{"compound": "Si(100)-(2×1) with two F atoms per dimer, one at each end", "system": "Cl atom (bonded to Si of the surface) of reacted ZrCl4 (split into Cl3FZr (with F from the slab, on F) and Cl (on Si)), coverage 0.85 per nm²", "method": "HSE06 ΔSCF on r²SCAN+rVV10 geometries", "remark": "its lab check passed, but had no case like this; other products may be lower", "Cl 2p3/2 binding energy (referenced to the vacuum level of the adsorbate-free surface, calibrated to one measured line) [eV]": 205.12}
{"compound": "Si3N4 (amorphous, 4.3 NH2 + 4.3 NH per nm²)", "system": "Cl atom (no bond to the surface; accepting 3 H bonds from N) of reacted HCl (split into Cl (with no bond to the surface) and H (on N)), coverage 0.86 per nm²", "method": "r²SCAN ΔSCF on r²SCAN+rVV10 geometries", "remark": "its lab check passed, but had no case like this; one small patch, and a learned potential made the glass; the surface is metastable, as it has a lower form; other products may be lower", "Cl 2p3/2 binding energy (referenced to the vacuum level of the adsorbate-free surface, calibrated to one measured line) [eV]": 200.86}
{"compound": "hydroxylated monoclinic HfO2(-111), with 2.3 terminal OH and 2.3 bridging OH per nm²", "system": "Cl atom (bonded to Ta; Cl-Ta 2.32 Å; one of 2 alike) of intact adsorbed TaCl5, coverage 0.76 per nm²", "method": "r²SCAN ΔSCF on r²SCAN+rVV10 geometries", "remark": "its lab check passed, but had no case like this; a bond of the surface opens", "Cl 2p3/2 binding energy (referenced to the vacuum level of the adsorbate-free surface, calibrated to one measured line) [eV]": 204.07}
{"compound": "Ru(0001)-(2×2) with 0.25 ML of O in hcp sites", "system": "Cl atom (in Cl3MoO; bonded to Mo, and to Ru of the surface; one of 2 alike) of reacted MoOCl4 (split into Cl3MoO (on O and Ru) and Cl (on Ru)), coverage 0.99 per nm²", "method": "RPBE ΔSCF on r²SCAN+rVV10 geometries", "remark": "its lab check passed, but had no case like this; other products may be lower", "Cl 2p3/2 core-level binding energy relative to E_F (calibrated against one experimental peak) [eV]": 198.35}
{"compound": "TiO2(101) (anatase, clean surface)", "system": "Cl atom (bonded to Ti of the surface; one of 2 alike) of the adsorbed product of the step HfCl3* → HfCl2* + Cl* (earlier: HfCl4 dissociates at its bond to Cl), coverage 0.86 per nm²", "method": "HSE06 ΔSCF on r²SCAN+rVV10 geometries", "remark": "its lab check passed, but had no case like this; the product may have lower forms", "Cl 2p3/2 binding energy (referenced to the vacuum level of the adsorbate-free surface, calibrated to one measured line) [eV]": 203.07}
{"compound": "pristine Co(0001)", "system": "Cl atom (bonded to 3 Co of the surface; one of 2 alike) of the adsorbed product of the step MoO2Cl* → MoO2* + Cl* (earlier: MoO2Cl2 dissociates at its bond to Cl), coverage 1.19 per nm²", "method": "PBEsol ΔSCF on r²SCAN+rVV10 geometries", "remark": "its lab check passed, but had no case like this; the product may have lower forms", "Cl 2p3/2 core-level binding energy relative to E_F (calibrated against one experimental peak) [eV]": 198.69}
{"compound": "pristine Ir(111)", "system": "Cl atom (bonded to Mo, and to Ir of the surface; Cl-Mo 2.72 Å, Cl-surface Ir 2.38 Å) of intact adsorbed MoO2Cl2, coverage 0.98 per nm²", "method": "r²SCAN ΔSCF on r²SCAN+rVV10 geometries", "remark": "its lab check passed, but had no case like this; partly dissociated, with a bond stretched by over 18%; at best metastable, as a reacted form is lower", "Cl 2p3/2 core-level binding energy relative to E_F (calibrated against one experimental peak) [eV]": 197.64}
{"compound": "clean TiN(100) surface", "system": "Cl atom (bonded to Ti of the surface) of reacted Si(nPr)Cl3 (split into C3H7Cl2Si (on Ti) and Cl (on Ti)), coverage 0.86 per nm²", "method": "PBEsol ΔSCF on r²SCAN+rVV10 geometries", "remark": "its lab check passed, but had no case like this; other products may be lower", "Cl 2p3/2 core-level binding energy relative to E_F (calibrated against one experimental peak) [eV]": 198.05}
{"compound": "bare amorphous InGaZnO4", "system": "Cl atom (in ClMoO2; bonded to Mo) of reacted MoO2Cl2 (split into ClMoO2 (on Ga and O) and Cl (on Zn)), coverage 0.86 per nm²", "method": "HSE06 ΔSCF on r²SCAN+rVV10 geometries", "remark": "its lab check passed, but had no case like this; one small patch, and a learned potential made the glass; other products may be lower", "Cl 2p3/2 binding energy (referenced to the vacuum level of the adsorbate-free surface, calibrated to one measured line) [eV]": 206.17}
{"compound": "hydroxylated alpha-phase Al2O3 (0001) with 15.3 × 10¹⁴ bridging OH groups per cm²", "system": "Cl atom (in Cl3Si; bonded to Si; accepting an H bond from O; one of 3 alike) of the adsorbed product of the step O-H* + SiCl4 → O-SiCl3* + HCl, coverage 0.73 per nm²", "method": "PBEsol ΔSCF on r²SCAN+rVV10 geometries", "remark": "its lab check passed, but had no case like this; the product may have lower forms", "Cl 2p3/2 binding energy (referenced to the vacuum level of the adsorbate-free surface, calibrated to one measured line) [eV]": 204.60}
{"compound": "pristine Mo(110)", "system": "Cl atom (bonded to 3 Mo of the surface; one of 2 alike) of reacted SOCl2 (split into S (on Mo), O (on Mo) and 2 × Cl (on Mo)), coverage 0.89 per nm²", "method": "RPBE ΔSCF on r²SCAN+rVV10 geometries", "remark": "other products may be lower", "Cl 2p3/2 core-level binding energy relative to E_F (calibrated against one experimental peak) [eV]": 199.38}
{"compound": "clean C54-TiSi2(001)", "system": "Cl atom (bonded to Ti of the surface) of reacted MoO2Cl2 (split into ClMoO2 (on Si and Ti) and Cl (on Ti)), coverage 0.64 per nm²", "method": "r²SCAN ΔSCF on r²SCAN+rVV10 geometries", "remark": "its lab check passed, but had no case like this; the thin slab distorts; the surface is metastable, as it has a lower form; other products may be lower", "Cl 2p3/2 core-level binding energy relative to E_F (calibrated against one experimental peak) [eV]": 198.08}
{"compound": "α-cristobalite SiO2(101) with 4.9 single silanols per nm²", "system": "Cl atom (in Cl3H2MoO2; bonded to Mo; one of 3 alike) of the adsorbed product of the step O-MoOCl3* + H2O → O-MoCl3(OH)2* (earlier: MoOCl4 binds at O-H and loses Cl as HCl), coverage 0.61 per nm²", "method": "r²SCAN ΔSCF on r²SCAN+rVV10 geometries", "remark": "its lab check passed, but had no case like this; the product may have lower forms", "Cl 2p3/2 binding energy (referenced to the vacuum level of the adsorbate-free surface, calibrated to one measured line) [eV]": 204.74}
{"compound": "pristine Cu(111)", "system": "Cl atom (bonded to Ga) of intact adsorbed GaCl, coverage 1.14 per nm²", "method": "RPBE ΔSCF on r²SCAN+rVV10 geometries", "remark": "its lab check passed, but had no case like this", "Cl 2p3/2 core-level binding energy relative to E_F (calibrated against one experimental peak) [eV]": 198.61}
{"compound": "ZnO(0001) (wurtzite, hydroxylated, 5.6 bridging OH/nm²)", "system": "Cl atom (bonded to Zn of the surface; accepting an H bond from O) of reacted SiCl4 (split into Cl3Si (on O) and Cl (on Zn)), coverage 0.92 per nm²", "method": "HSE06 ΔSCF on r²SCAN+rVV10 geometries", "remark": "its lab check passed, but had no case like this; the slab has an unscreened polarization field; the slab's own field lowers the top's lines by roughly 0.2 eV against the substrate's; other products may be lower", "Cl 2p3/2 binding energy (referenced to the vacuum level of the adsorbate-free surface, calibrated to one measured line) [eV]": 201.21}
{"compound": "hydroxylated monoclinic ZrO2(-111), with 4.5 bridging OH per nm²", "system": "Cl atom (in Cl3Si; bonded to Si) of the adsorbed product of the step O-H* + SiCl4 → O-SiCl3* + HCl, coverage 0.75 per nm²", "method": "PBEsol ΔSCF on r²SCAN+rVV10 geometries", "remark": "its lab check passed, but had no case like this; the product may have lower forms", "Cl 2p3/2 binding energy (referenced to the vacuum level of the adsorbate-free surface, calibrated to one measured line) [eV]": 205.00}
{"compound": "clean NiSi(010) surface (indexed in Pnma with b as the shortest axis)", "system": "Cl atom (bonded to Si of the surface; one of 2 alike) of reacted SnCl4 (split into Cl2Sn (on Ni and Si) and 2 × Cl (on Si)), coverage 0.89 per nm²", "method": "RPBE ΔSCF on r²SCAN+rVV10 geometries", "remark": "its lab check passed, but had no case like this; the thin slab distorts; the surface is metastable, as it has a lower form; other products may be lower", "Cl 2p3/2 core-level binding energy relative to E_F (calibrated against one experimental peak) [eV]": 198.74}
{"compound": "clean AlN(10-10) surface", "system": "Cl atom (bonded to Al, and to Al of the surface) of intact adsorbed AlMe2Cl, coverage 1.08 per nm²", "method": "PBEsol ΔSCF on r²SCAN+rVV10 geometries", "remark": "its lab check passed, but had no case like this; at best metastable, as a reacted form is lower", "Cl 2p3/2 binding energy (referenced to the vacuum level of the adsorbate-free surface, calibrated to one measured line) [eV]": 204.79}
{"compound": "clean NiAl(110) surface", "system": "Cl atom (bonded to Al, and to Al of the surface; one of 2 alike) of intact adsorbed AlCl3, coverage 1.08 per nm²", "method": "r²SCAN ΔSCF on r²SCAN+rVV10 geometries", "remark": "its lab check passed, but had no case like this", "Cl 2p3/2 core-level binding energy relative to E_F (calibrated against one experimental peak) [eV]": 198.91}
{"compound": "pristine Rh(111)", "system": "Cl atom (bonded to B, and to Rh of the surface; one of 3 alike) of intact adsorbed BCl3, coverage 1.01 per nm²", "method": "RPBE ΔSCF on r²SCAN+rVV10 geometries", "remark": "its lab check passed, but had no case like this; at best metastable, as a reacted form is lower", "Cl 2p3/2 core-level binding energy relative to E_F (calibrated against one experimental peak) [eV]": 199.07}
{"compound": "bare GaAs(110)", "system": "Cl atom (bonded to Ga of the surface) of reacted SiCl4 (split into Cl3Si (on As) and Cl (on Ga)), coverage 0.74 per nm²", "method": "HSE06 ΔSCF on r²SCAN+rVV10 geometries", "remark": "its lab check passed, but had no case like this; other products may be lower", "Cl 2p3/2 binding energy (referenced to the vacuum level of the adsorbate-free surface, calibrated to one measured line) [eV]": 202.82}
{"compound": "pristine W(110)", "system": "Cl atom (bonded to 3 W of the surface; one of 3 alike) of reacted MoCl5 (split into Cl2Mo (on W) and 3 × Cl (on W)), coverage 0.88 per nm²", "method": "PBEsol ΔSCF on r²SCAN+rVV10 geometries", "remark": "its lab check passed, but had no case like this; other products may be lower", "Cl 2p3/2 core-level binding energy relative to E_F (calibrated against one experimental peak) [eV]": 199.53}